Calculated properties

## KFeHf2O6 [Amm2]
DFT-PBEsol results
remark: not the ground state; doubtful
average electron effective mass: 4.30 m_0

## InAlO3 [R32], +1.5% uniaxial strain along [1-100]
MS2 results
calculated E_g (direct): 3.024 eV

## Ba2GeO4 [I4/mmm]
DFT-PBE results
remark: doubtful
lattice constant c: 13.16 Å

## CsCl-type FeCo
DFT-PBEsol results
mean Fermi speed: 3.319 10⁵ m/s
spin polarization ratio near the Fermi energy: -64.62 %
largest local spin magnetic moment μ_spin: 2.684 μB
Drude ħω_p (rms average over x, y and z): 6.341 eV
orientation-averaged ρλ product: 7.111 10⁻¹⁶ Ω m²
lab value: ordered moment 2.9 μB (for Fe, ordered alloy, neutron diffraction and magnetometer)

## MgCaZnO3 [P3m1]
DFT-PBE results
remark: doubtful: it includes the strain energy of another functional's geometry
enthalpy of formation: -2.2 eV per atom

## trigonal Hg4S3Se [P3m1]
r2SCAN+SOC results
volume per atom: 27 Å³/atom

## tetragonal TaP4 [P4/mmm]
DFT-PBEsol results
calculated band-gap energy: 0.0 eV

## Pt3CoSi4 [P21/m], +3% biaxial strain in the (010) plane
PET-OMAD-S (machine-learned potential) results
volume per atom: 14 Å³/atom

## tetragonal tellurium diiodide [P42/mnm]
HSE06@PBE results
calculated band-gap energy: 1.1 eV

## ScAlO3 [R3c], +0.8% biaxial strain in the (0001) plane
DFT-PBEsol results
ε_zz (z normal to the (0001) plane): -0.619 %

## GaAlPSb [Pmm2]
HSE06@PBE results
remark: doubtful: the step to a band edge, which was taken from another method's bands, may not hold here
calculated E_g (direct): 0.925 eV

## tetragonal CrLi2Te2 [P-4m2]
DFT-PBE results
magnetic moment: 0.8 μB/atom

## Hf5NbN6 [C2/m], +0.75% biaxial strain in the (001) plane
PET-OMat-S (machine-learned potential) results
volume per atom: 12 Å³/atom

## hexagonal titanium arsenide [P63/mmc], initial symmetry P63/mmc
PET-OMat-S (machine-learned potential) results
volume per atom: 17 Å³/atom

## orthorhombic AlCuRuW [Pmmm], at a pressure of 5 GPa
DFT-r2SCAN results
largest Al–ligand distance in the first coordination shell: 3.042 Å
volume change: -2.052 %

## rhombohedral AlGaSe3 [R-3]
DFT-PBEsol results
C44: 19.51 GPa
polycrystalline Poisson's ratio ν (Hill average): 0.344
longitudinal wave velocity of the polycrystalline aggregate: 4.583 km s⁻¹
transverse sound velocity v_t of the polycrystalline aggregate: 2.233 km s⁻¹
θ_D^el: 271.6 K
DOS near E_F (about ±0.2 eV): 0.009 states/eV per atom

## Ga3InO6 [R3]
GFN1-xTB (tight binding) results
C44: 9.03 GPa
polycrystalline Poisson's ratio ν (Hill average): 0.417
longitudinal wave velocity of the polycrystalline aggregate: 4.894 km s⁻¹
transverse sound velocity v_t of the polycrystalline aggregate: 1.844 km s⁻¹
θ_D^el: 279.5 K

## Sb2STe2, nanosheet
DFT-PBE results
average electron effective mass: 0.12 m_0

## La2MnFeSi2 [P-4m2]
revTPSS results
magnetic moment: 0.3 μB/atom

## monoclinic Sb6S2Se3Te4 [Cm]
PBE+D3(BJ) results
volume per atom: 28 Å³/atom

## triclinic ZnAg2SiSe4 [P1]
DFT-PBE results
enthalpy of formation: -0.4 eV per atom

## tetragonal VRuLa2O6 [P4/mmm]
DFT-PBE results
magnetic moment: 0.1 μB/atom

## CaSrO4 [I422], +1.5% uniaxial strain along [001]
DFT-PBEsol results
strain energy: 1.900 meV/atom
uniaxial stress σ (positive in tension): 3.263 GPa

## rutile GeO2 [P42/mnm], +2.4% biaxial strain in the (001) plane
DFT-PBEsol results
strain energy: 10.44 meV/atom
average in-plane normal stress (+ tensile, − compressive): 7.402 GPa

## hexagonal Sc2YLaO6 [P-6m2], uniaxial [1-100] strain of +2%
DFT-PBE results
volume per atom: 15 Å³/atom

## Ru2PtCuAl2 [P-4m2], on the lattice of Co2PtCuAl2
SCAN results
DOS near E_F (about ±0.2 eV): 1.050 states/eV per atom

## HfTiGe2 [Pmn21], on the lattice of HfTiSi2
DFT-PBE results
DOS near E_F (about ±0.2 eV): 0.242 states/eV per atom

## orthorhombic Zr2CN [Fmmm]
DFT (LDA) results
volume per atom: 12 Å³/atom

## hexagonal SnMgSeTe [P-6m2]
DFT (LDA) results
DOS near E_F (about ±0.2 eV): 0.544 states/eV per atom

## rhombohedral Tl3SbS3 [R3m], +2.25% strain along the [11-20] axis, no transverse cell relaxation
HSE06@PBE results
calculated E_g (direct): 1.827 eV

## zinc blende gallium nitride [F-43m], (001) biaxial strain, ε_∥ = +3%, ε_⊥ = 0
GW (G₀W₀@LDA) results
calculated band-gap energy: 2.4 eV
lab value: unstrained GaN (cubic, F-43m): band gap 3.23 eV (300 K)

## cubic BaF2 [Fm-3m], -3% biaxial strain in the (110) plane, other dimensions held
MACE-MPA-0 (machine-learned potential) results
strain energy: 15.59 meV/atom
average in-plane normal stress (+ tensile, − compressive): -4.221 GPa